Simulation summary

r2SCAN+rVV10 gives silver-doped Hf₀.₅Zr₀.₅O₂ in the polar Pca2_1 phase, Ag on 6.25% of cation sites with compensating V_O on 4.69% of O sites (stress-free, Hf₁₅Zr₁₅Ag₂O₆₁ SQS supercell, one configuration) a volume per cation site of 33.67 Å³ and a mean polar displacement of the anions from their fluorite sites of 0.225 Å.